Computed values

When Dy2 Pd1 Tb1 in #62 is calculated with DFT (PBEsol), the volume is 26.1 Å³/atom. When the (111) surface of half-Heusler LiMgP is calculated with r2SCAN meta-GGA (remark: may be polar), the surface energy is 0.82 J/m2. When Ba1 Bi2 O6 in #162 is calculated with DD-RSH-CAM with spin-orbit coupling, the calculated excess of the least direct gap over the band gap by DD-RSH-CAM is 0.01 eV. When the (110) surface of Pd1 Se1 in #84 is calculated with r2SCAN meta-GGA, the surface energy is 0.73 J/m2. When Be1 Hg3 Te4 in #121 is calculated with r2SCAN meta-GGA, the bulk modulus is 44 GPa. When the (102) surface of ordered In0.75Al0.25As in #121 is calculated with RPBE (remark: relaxed again to a volume 8% larger than its try's), the adsorption energy of H by RPBE is 0.61 eV. We ran HSE06+TS (on r2SCAN+rVV10's structures) on F8 Ge2 Hf1 in #12 (scheme: MBD-FI, parts: layers) and found that its exfoliation energy in HSE06+TS is 15.2 meV/Å². We ran r2SCAN meta-GGA on B2 Mg1 O4 in #15 and found that its density is 3.34 g/cm³, its energy above competing phases is 41 meV/atom and its cohesive energy is 6.33 eV/atom.